Simulation summary

[r2SCAN meta-GGA] N on Si's site with added H near the interface of nitrided SiO2 on Si(001), 4.2 Å into the Si from interface 1 (remark: one site in one model; not checked against measurements): passivation reaction energy (negative if exothermic) exchanging atoms with H2 molecules (Fermi level at mid-gap of Si) = -0.85 eV